- a single Al adatom on Cu(100): r2SCAN+rVV10 distance to the nearest Cu atom (at its lowest site) 2.42 Å, height above the clean surface's outermost atom (at its lowest site) 1.63 Å, Bader charge (at its lowest site) 0.97 e, magnitude of its Hirshfeld spin moment (at its lowest site) 0.00 μB